First-principles data

At the PBEsol level, rhombohedral Cr$_3$GaHfSe$_8$ (R3m) (↑↑↓ spin order) shows a mean distance to the nearest neighbour of 2.463 Å. At the r2SCAN level, NiBa$_4$AsO$_8$ (#65) (with the lattice vectors of Ba$_4$NiSbO$_8$) shows a mean distance to the nearest neighbour of 2.141 Å and a mean distance from the As site to its 6 nearest neighbours of 1.893 Å. According to rVV10, HgI$_2$ (#12) (with the lattice vectors of CdI$_2$) has a mean distance to the nearest neighbour of 3.077 Å and a mean distance from the Hg site to its 6 nearest neighbours of 3.077 Å. At the HSE06 level, ZnN$_6$ (#5) (+2.4% biaxial strain in (010), no Poisson relaxation) shows a mean distance to the nearest neighbour of 1.282 Å, a shortest distance from N to its first shell of neighbours of 1.133 Å and a longest distance from N to its first shell of neighbours of 1.223 Å. At the r2SCAN level, AlAgRhTi (#119) (with the lattice vectors of TiCoAgAl) shows a mean distance to the nearest neighbour of 2.704 Å and a mean distance from the Rh site to its 12 nearest neighbours of 2.727 Å. According to HSE06+D3, Ga$_7$InTe$_3$Se$_5$ (#156) (+3% biaxial strain in (0001), no Poisson relaxation) has a mean distance to the nearest neighbour of 2.545 Å, a shortest distance from Se to its first shell of neighbours of 2.541 Å and a longest distance from Se to its first shell of neighbours of 2.548 Å. According to r2SCAN, YAg2Ga2 (I4/mmm) (on the lattice of YAg2Si2) has a mean distance to the nearest neighbour of 2.593 Å and a mean distance from the Ga site to its 5 nearest neighbours of 2.519 Å. According to HSE06, Pb$_4$SrTe$_2$Se$_3$ (#8) (with the lattice vectors of CaPb$_4$Te$_2$Se$_3$) has a mean distance to the nearest neighbour of 3.072 Å and a mean distance from the Sr site to its 6 nearest neighbours of 3.165 Å. According to r2SCAN+D3(BJ), NbNO2F6 (C2/m) (on the lattice of VNO2F6) (remark: doubtful) has a mean distance to the nearest neighbour of 1.670 Å and a mean distance from the Nb site to its 6 nearest neighbours of 1.902 Å. According to HSE06, AlGa$_4$As$_2$Sb$_3$ (#44) (+2% biaxial strain in (100), no Poisson relaxation) has a mean distance to the nearest neighbour of 2.560 Å, a shortest distance from As to its first shell of neighbours of 2.507 Å and a longest distance from As to its first shell of neighbours of 2.539 Å. At the r2SCAN level, Ba$_4$SbI$_5$ (#71) (with the lattice vectors of Ba$_4$AsI$_5$) shows a mean distance to the nearest neighbour of 3.447 Å and a mean distance from the Sb site to its 6 nearest neighbours of 3.452 Å. At the PBEsol level, Zn$_4$Li$_3$Mn (#123) (with the lattice vectors of MnAg$_3$Zn$_4$) shows a mean distance to the nearest neighbour of 2.688 Å and a mean distance from the Li site to its 12 nearest neighbours of 2.777 Å. At the r2SCAN level, CrB-type ScSi (+3% biaxial strain in (100), no Poisson relaxation) shows a mean distance to the nearest neighbour of 2.653 Å, a shortest distance from Sc to its first shell of neighbours of 2.815 Å and a longest distance from Sc to its first shell of neighbours of 2.998 Å. At the PBEsol level, RuPu (#221) (+2.4% strain along [110], no Poisson relaxation) (remark: doubtful) shows a mean distance to the nearest neighbour of 2.877 Å, a shortest distance from Pu to its first shell of neighbours of 2.877 Å and a longest distance from Pu to its first shell of neighbours of 2.923 Å. At the HSE06 level, γ-Ge$_3$N$_4$ (-2.4% biaxial strain in (110), no Poisson relaxation) shows a mean distance to the nearest neighbour of 1.877 Å, a shortest distance from N to its first shell of neighbours of 1.842 Å and a longest distance from N to its first shell of neighbours of 1.960 Å. According to r2SCAN, SnHf$_3$C$_4$ (#6) (with the lattice vectors of Ge$_3$SnC$_4$) has a mean distance to the nearest neighbour of 1.880 Å and a mean distance from the Hf site to its first shell of neighbours of 2.218 Å. At the r2SCAN level, Al$_3$Pd$_4$La$_2$Si (#115) (with the lattice vectors of La$_2$Pd$_4$Ga$_3$Si) shows a mean distance to the nearest neighbour of 2.673 Å and a mean distance from the Al site to its first shell of neighbours of 2.520 Å. According to r2SCAN, Sn$_4$ZnAlIn$_4$Mg$_2$ (#23) (-1.5% biaxial strain in (010), no Poisson relaxation) has a mean distance to the nearest neighbour of 2.897 Å, a shortest distance from In to its first shell of neighbours of 2.942 Å and a longest distance from In to its first shell of neighbours of 3.291 Å. According to r2SCAN, antiperovskite InTi$_3$N (+2% biaxial strain in (001), no Poisson relaxation) has a mean distance to the nearest neighbour of 2.290 Å, a shortest distance from Ti to its first shell of neighbours of 2.094 Å and a longest distance from Ti to its first shell of neighbours of 2.136 Å. At the r2SCAN level, Ni$_3$Nb (#59) (-3% strain along [100], no Poisson relaxation) shows a mean distance to the nearest neighbour of 2.497 Å, a shortest distance from Ni to its first shell of neighbours of 2.484 Å and a longest distance from Ni to its first shell of neighbours of 2.703 Å. According to PBEsol, Ru$_2$CeAs$_2$ (#139) (+2% biaxial strain in (001), no Poisson relaxation) has a mean distance to the nearest neighbour of 2.609 Å, a shortest distance from Ru to its first shell of neighbours of 2.445 Å and a longest distance from Ru to its first shell of neighbours of 2.445 Å. At the PBEsol level, ScS$_2$ (#14) (with the lattice vectors of YS$_2$) shows a mean distance to the nearest neighbour of 2.428 Å and a mean distance from the Sc site to its 9 nearest neighbours of 2.871 Å. According to HSE06, TlY$_2$CsS$_4$ (#187) (with the lattice vectors of CsY$_2$TlSe$_4$) has a mean distance to the nearest neighbour of 3.003 Å and a mean distance from the S site to its 3 nearest neighbours of 2.826 Å. At the HSE06 level, 3R-InCuO$_2$ ([0001], [11-20] shear strain component = +2.25%) shows a mean distance to the nearest neighbour of 1.924 Å, a shortest distance from O to its first shell of neighbours of 1.839 Å and a longest distance from O to its first shell of neighbours of 1.839 Å.